{"compound": "AgBa4F10", "space_group": "R-3m", "method": "DFT (r2SCAN)", "4d-projected electron count per Ag site in the occupied bands": 9.3, "occupied Ag 4d band centre relative to the VBM [eV]": -2.37, "5p-projected electron count per Ba site in the occupied bands": 5.9, "occupied Ba 5p band centre relative to the VBM [eV]": -10.05, "2p-projected electron count per F site in the occupied bands": 5.8, "occupied F 2p band centre relative to the VBM [eV]": -2.67}
{"compound": "FeSrF5", "space_group": "Cm", "method": "r²SCAN+U", "3d-projected electron count per Fe site in the occupied bands": 5.5, "occupied Fe 3d band centre relative to the VBM [eV]": -5.10, "2p-projected electron count per F site in the occupied bands": 5.7, "occupied F 2p band centre relative to the VBM [eV]": -2.10}
{"compound": "Ba3InBi", "space_group": "C2/m", "method": "r²SCAN+rVV10", "6s-projected electron count per Bi site in the occupied bands": 1.9, "Bi 6s-band center vs. EF (occupied states) [eV]": -10.12, "6p-projected electron count per Bi site in the occupied bands": 4.8, "Bi 6p-band center vs. EF (occupied states) [eV]": -1.66}
{"compound": "Sr2NbVO6", "space_group": "I4/m", "method": "r²SCAN+U", "4d-projected electron count per Nb site in the occupied bands": 2.6, "occupied Nb 4d band centre relative to the VBM [eV]": -5.43, "3d-projected electron count per V site in the occupied bands": 3.1, "occupied V 3d band centre relative to the VBM [eV]": -2.48, "2p-projected electron count per O site in the occupied bands": 5.1, "occupied O 2p band centre relative to the VBM [eV]": -3.96}
{"compound": "IrRuV6", "space_group": "Amm2", "method": "DFT (r2SCAN)", "3d-projected electron count per V site in the occupied bands": 3.9, "V 3d-band center vs. EF (occupied states) [eV]": -1.94, "4d-projected electron count per Ru site in the occupied bands": 7.3, "Ru 4d-band center vs. EF (occupied states) [eV]": -3.40, "5d-projected electron count per Ir site in the occupied bands": 7.8, "Ir 5d-band center vs. EF (occupied states) [eV]": -4.30}
{"compound": "ZnCuAgF6", "space_group": "C2/c", "method": "r²SCAN+U", "4d-projected electron count per Ag site in the occupied bands": 9.3, "occupied Ag 4d band centre relative to the VBM [eV]": -2.10, "3d-projected electron count per Cu site in the occupied bands": 9.1, "occupied Cu 3d band centre relative to the VBM [eV]": -3.05, "3d-projected electron count per Zn site in the occupied bands": 9.9, "occupied Zn 3d band centre relative to the VBM [eV]": -3.51}
{"compound": "Zn2NiWO6", "space_group": "P21/c", "method": "r²SCAN+U", "2p-projected electron count per O site in the occupied bands": 5.1, "occupied O 2p band centre relative to the VBM [eV]": -3.04}
{"compound": "Al3Au2NiZrSc2", "space_group": "Amm2", "method": "DFT (r2SCAN)", "3d-projected electron count per Sc site in the occupied bands": 1.8, "Sc 3d-band center vs. EF (occupied states) [eV]": -2.10, "4d-projected electron count per Zr site in the occupied bands": 3.1, "Zr 4d-band center vs. EF (occupied states) [eV]": -2.21, "3d-projected electron count per Ni site in the occupied bands": 8.9, "Ni 3d-band center vs. EF (occupied states) [eV]": -2.25}